First-principles data

compound  space group  theory  magnetic moment [μB/atom]
LaCo2B2  I4/mmm  r²SCAN  0.0
Lu2MnS4 thiospinel  -  r²SCAN  0.0
orthorhombic Cs2Pd3Te4 (cesium palladium telluride)  Fmmm  r2SCAN+rVV10  0.0
monoclinic CdSiAsP  Cc  HSE  0.0
YHgIn  P-62m  r²SCAN  0.0
rhombohedral Ca12Bi7InGe12O48  R-3  r2SCANh  0.0
orthorhombic Ge3TeSe2  Cmc21  HSE06+D3  0.0
tetragonal Ba2Nb5O9 (barium niobium oxide)  P4/mmm  r2SCAN+rVV10  0.0